First-principles data

At the r2SCAN meta-GGA level, glaserite-type K3HoV2O8 shows a basal-plane hole effective mass of 3.2 m₀ and a m_h* (∥ c) of 3.6 m₀.
At the r2SCAN meta-GGA level, CaTiN2 (space group Pmmn) shows an effective hole mass parallel to b of 0.49 m₀, a hole eff. mass (a direction) of 0.54 m₀ and a m_h* (∥ c) of 1.5 m₀.
At the r2SCAN+rVV10 level, Bi2AlS4Br (space group C2/m) shows an effective mass of holes at 16° to the bc-plane normal of 0.55 m₀, an effective hole mass parallel to b of 0.62 m₀ and a m* of holes at 16° from the c-axis of 3.4 m₀.
At the r2SCAN+rVV10 level, MgAs2Se4 (space group #166) shows a basal-plane hole effective mass of 1.1 m₀ and a m_h* (∥ c) of 3.1 m₀.
At the r2SCAN+rVV10 level, C18H34N4O6 (space group #2) shows an effective mass of holes at 30° to the bc-plane normal of 15 m₀ and a m_h* (19° from b) of 49 m₀.
At the r2SCAN meta-GGA level, Hf3TiO8 (space group P-1) shows a hole effective mass m_h* at 41° from the (001) normal of 1.8 m₀, a m_h* (42° from b) of 2.2 m₀ and an effective mass of holes at 10° to the bc-plane normal of 14 m₀.
According to r2SCAN meta-GGA, MgPaSbO6 (space group P-31c) has a basal-plane hole effective mass of 2.4 m₀ and a m_h* (∥ c) of 1.6 m₀.
According to r2SCAN+rVV10, NpBr2Cl3 (space group #44) has an effective hole mass parallel to b of 4.8 m₀ and a hole eff. mass (a direction) of 22 m₀.